1. orthorhombic Pd$_{2}$GaSb (space group Pmn2$_{1}$, no. 31): DFT-LDA mass per unit volume 9.88 g/cm^3, density of states at the Fermi level 0.26 per eV per atom
2. SnBrCl (space group Pnma): r²SCAN+rVV10 mass per unit volume 4.72 g/cm^3, energy above the lowest-energy combination of other phases 8 meV per atom, atomization energy per atom 3.12 eV per atom
3. hexagonal elpasolite Cs2NaAlF6 (space group R-3m): r²SCAN+rVV10 mass per unit volume 4.48 g/cm^3, energy above the lowest-energy combination of other phases -32 meV per atom, atomization energy per atom 4.67 eV per atom
4. orthorhombic NaSi$_{2}$N$_{3}$ (space group Cmc2$_{1}$, no. 36): r²SCAN+rVV10 mass per unit volume 3.20 g/cm^3, energy above the lowest-energy combination of other phases -137 meV per atom, atomization energy per atom 5.47 eV per atom